First-principles data

compound  system  method  remark  result
freestanding HfO$_{2}$ membrane with (112) faces and 12 cation layers, derived from the tetragonal P42/nmc polymorph  Miller indices referred to a 3.6 × 3.6 × 5.2 Å cell, clean surface, symmetry-constrained  r2SCAN+rVV10  not checked against measurements; keeps its phase only while its symmetry is held; the k-mesh can miss a band edge  mean electron affinity χ of the two faces, referenced to the bulk conduction band minimum 0.96 eV
wurtzite gallium(III) nitride  interstitial Cu atom (Cu$_{i}$), defect charge of +1  DFT (r2SCAN)  -  Cu self-force constant along the softest principal axis 6.2 eV/Å²; middle eigenvalue of the on-site force-constant matrix of Cu 11.1 eV/Å²; on-site spring constant k$_{max}$ of copper in the direction of greatest stiffness 11.1 eV/Å²